First-principles data

crystal	space group	system	theory	remark	result
vacant O site in amorphous In–Ga–Zn oxide (In:Ga:Zn = 2:1:3)	-	mean over samples	DD-PBE0	a learned potential made the glass; not checked against measurements	long-range migration barrier from the lowest-energy site, charge state +2 1.43 eV
anatase-type TiO2 containing 1 oxygen vacancy and 2 Ti-site La for every 8 formula units	-	lowest arrangement found, stress-free, space group P1	r²SCAN+rVV10	not checked against measurements; the anatase cell is probably only metastable; the anatase cell is partly reconstructed	mean distance between titanium and its coordinating neighbours 1.880 Å; minimum first-shell bond length R_min of Ti 1.785 Å; effective number of nearest neighbors around Ti 4.7; maximum displacement d_max of Ti from its ideal site 0.98 Å; mean distance between lanthanum and its coordinating neighbours 2.434 Å; minimum first-shell bond length R_min of La 2.341 Å
otherwise clean silicon(001)-2×1 with one germanium atom in the nearest like top site not bonded to the site	-	reaction GeH3* → GeH2* + H* (decomposition of an adsorbed fragment; the group's H moves to a surface Si atom that is three or more bonds from its site, and its Ge atom bonds to a surface Ge atom that is two bonds from its site) at the two atoms of one dimer (Si-GeH3 and Si-H), 2.36 nm² cell	r²SCAN+rVV10	not checked against measurements; a bare dimer is flat rather than buckled in some state	reaction energy, E(products) − E(reactants) -0.58 eV; reaction energy to the product at the most stable site found -1.05 eV
Ru (0001), bare	-	bis(ethylcyclopentadienyl)ruthenium adsorbed on a full inhibitor layer of trimethoxy(propyl)silane (bound by Si(nPr)(OMe)3 → SiC6H15O3* + ½ H2; 1.9 per nm²), 1.57 nm² cell	rev-vdW-DF2//r²SCAN+rVV10	not checked against measurements	adsorption energy for molecular (undissociated) adsorption, negative if favourable -0.75 eV
4H-SiC	P63mc	N migration by the vacancy mechanism, path: the lowest for long-range travel within one plane, on C's site, paired with a vacancy of C, charge -1	HSE	a rival form or path lies close; not checked against measurements	activation volume for migration (positive when the barrier increases with pressure) 3.8 Å³; strain derivative of the migration barrier for biaxial strain in the (001) plane (tensile positive) -297 meV/%; minimum strain derivative of the migration barrier over orientations, uniaxial stress along [100] (tensile strain positive) -220 meV/%; maximum strain derivative of the migration barrier over orientations, uniaxial stress along [100] (tensile strain positive) -57 meV/%
W (110), bare	-	methoxo(methyl)bis(methylcyclopentadienyl)hafnium adsorbed on a full inhibitor layer of 3-hexyne (bound by hexyne → C6H9* + ½ H2; 3.4 per nm²), 1.48 nm² cell, gas at 10 Pa	transition-state theory on rev-vdW-DF2//r²SCAN+rVV10	not checked against measurements; with estimated vibrations	log10 of the equilibrium fractional coverage by the intact molecule at 250 °C, ignoring reactions -9.7
silicon(IV) oxide	#152	α-quartz structure, in tension along [10-11], other stresses relaxed	r²SCAN	the indices depend on the axes' setting, which may be turned 180° about c from the usual one	frequency of the softest non-translational phonon mode in a small supercell under 30% tensile strain (negative values denote imaginary modes) 2.36 THz
ruthenium monoaluminide	#221	(100) facet, 17.9 Å slab, cut between atomic planes 1.49 Å apart, with Ru outermost on one side and Al on the other, reconstructed in a cell of 4.22 × 4.22 Å, on the side cut with Ru outermost, for the outermost Ru atom	r²SCAN	r2SCAN probably overstates the clean faces' magnetism	Bader charge -0.98 e; shortest ruthenium-aluminum distance 2.459 Å; local magnetic moment 0.89 Bohr magnetons
P21/c-Hf0.5Zr0.5O2	-	clamped to the polar phase's (011) plane at -1% biaxial strain, in its own lowest orientation, one quasi-random Hf16Zr16O64 cell	r²SCAN+rVV10	-	Q_Bader(Hf), mean 2.73 e; Q_Bader(Zr), mean 2.69 e; Q_Bader(O), mean -1.36 e
an isolated pair of neutral Tc and Rh atoms	-	lowest electronic state found, spin-unrestricted	scalar-relativistic r²SCAN	-	number of spin-up minus spin-down electrons with the atoms 0.3 Å apart 0.00; number of spin-up minus spin-down electrons with the atoms 0.35 Å apart 4; number of spin-up minus spin-down electrons with the atoms 0.4 Å apart 0.00; number of spin-up minus spin-down electrons with the atoms 0.5 Å apart 4; number of spin-up minus spin-down electrons with the atoms 0.6 Å apart 6; number of spin-up minus spin-down electrons with the atoms 0.8 Å apart 4
gas-phase dissociation Ir(iPr-amd)(CO) → Ir(iPr-amd) + CO	-	iPr-amd: N,N'-diisopropylacetamidinato	B2GP-PLYP-D3(BJ)//ωB97X-D3(BJ)	not checked against measurements	bond dissociation energy at 0 K 3.39 eV
MnO(OH)2⁺ → OH⁺ + MnO(OH) (gas phase)	-	-	ωB97M-V//ωB97X-D3(BJ)	not checked against measurements; a ground state's spin is unsure; spin-contaminated	dissociation energy D_0 6.11 eV
gaseous CHClBr	-	name: bromochloromethyl radical	B2GP-PLYP-D3(BJ)//ωB97X-D3(BJ)	not checked against measurements	IE_v 8.39 eV; electron affinity at the fixed neutral geometry 0.40 eV; AEA 1.45 eV; anion vertical detachment energy 2.53 eV
monoclinic P21/c HfO2 with 3.12% cation-site Ba doping and 1.56% of O sites vacant for charge compensation	-	clamped to the polar phase's (001) plane at +1% biaxial strain, in its own lowest orientation, one quasi-random Hf31BaO63 cell	GGA-PBEsol	not checked against measurements	shortest cell edge in the pseudocubic setting 5.071 Å; intermediate pseudocubic lattice constant 5.232 Å; longest pseudocubic lattice parameter 5.301 Å
clean α-Al2O3(0001) slab	-	C atom (bonded to 2 O and C, and to O of the surface) of intact adsorbed CF3COOH, coverage 0.73 per nm²	PBEsol ΔSCF on r²SCAN+rVV10 geometries	not checked against measurements; at best metastable, as a reacted form is lower; a bond of the surface opens	C 1s core-level shift (CLS) from the line of C with bonds to 2 O and to C in gas-phase CF3COOH -1.58 eV
wurtzite AlN, 180° DW, (10-10) wall plane, V_N at the wall	-	the zigzag inversion boundary IDB*, charge +1, one defect per 93 Å² of wall, wall moving held flat	r²SCAN+rVV10	not checked against measurements; uncorrected for its images' field, which can attract the wall	Ea for the wall step through the defect, easier direction 2.672 eV; harder-direction activation barrier for a domain-wall step across the defect 2.928 eV; largest overall uphill energy for the domain wall to get past the defect, easier of the two directions 3.345 eV; largest overall uphill energy for the domain wall to get past the defect, harder of the two directions 3.359 eV
cyclo[CH2CH2CH2CH2CH2CH2CH2CH2]* on Ir(211)	-	-	rev-vdW-DF2	this method missed its lab check	surface binding energy of the adsorbate, Eb (negative if bound) -0.99 eV; formation energy (reference species: CH4(g), H2(g)) 4.48 eV
substitutional Cl at the Si site 2.6 Å below the Si/Ti-terminated Ti5Si3(0001) surface	-	-	rev-vdW-DF2	-	perpendicular height of chlorine measured from the outermost atoms of the clean surface -2.64 Å; Cl off-centering distance 0.15 Å; d_min(Cl–Ti) 2.52 Å; Bader charge on Cl -1.10 e; maximum atomic displacement d_max in the host 0.10 Å
gas-phase dissociative electron attachment e⁻ + Al(iBu)3 → Al(iBu)2⁻ + iBu	-	-	B2GP-PLYP-D3(BJ)//ωB97X-D3(BJ)	not checked against measurements	thermochemical threshold Eth(0 K) 2.35 eV
Ge(100)-(2×1), with one H on each dimer atom	-	reaction Ge-H* + MoO2Cl2 → Ge-Cl* + MoHO2Cl (ligand's swap with surface hydrogen), 1.28 nm² cell	r²SCAN+rVV10	-	R(Ge-Cl) in the transition-state geometry, new bond 2.56 Å; R(Mo-H) in the transition-state geometry, new bond 1.79 Å; d(Ge–H) at the TS (bond cleaved) 1.92 Å; d(Mo–Cl) at the TS (bond cleaved) 2.49 Å; lower bound on the imaginary frequency of the transition state 84 cm⁻¹
the aqueous conversion of [BiCl5(H2O)]²⁻ (octahedral, singlet) to [BiCl5]²⁻ (square pyramidal, singlet)	-	balanced by liquid water	r²SCAN-D4/SMD//B3LYP-D4 with no outer waters	not checked against measurements	standard free energy change ΔG° at 25 °C -1.5 kJ/mol
Cu (111), bare	-	HfI4 adsorbed on a full inhibitor layer of ethanol (bound by EtOH → C2H5O* + ½ H2; 4.7 per nm²), less one molecule per cell,, 1.48 nm² cell	r²SCAN+rVV10	the inhibitors move aside, over an unknown barrier	shortest hafnium–copper distance, from the molecule to the surface 2.84 Å; shortest iodine–copper distance, from the molecule to the surface 2.60 Å; shortest distance from the molecule's Hf to an inhibitor's O 1.87 Å; height of the precursor Hf atom above the topmost heavy atom of the undisturbed layer -0.7 Å; sum of the Bader net atomic charges over the adsorbed molecule 0.24 e
gas-phase dissociative electron attachment e⁻ + As(OMe)3 → As(OMe)2⁻ + OCH3	-	-	PBE0-D3(BJ)//ωB97X-D3(BJ)	not checked against measurements	thermochemical threshold Eth(0 K) 2.23 eV
aqueous-phase ligand exchange equilibrium [Cr(H2O)6]³⁺ + NH3 ⇄ [Cr(NH3)(H2O)5]³⁺ + H2O	-	-	ωB97M-V/SMD//B3LYP-D4 with no outer waters	this method missed its lab check; the method's mean absolute error on like measurements is 8.1 log units	log stability constant (log₁₀ K) at 25 °C 7.8; ΔG°_rxn(25 °C) -44.7 kJ/mol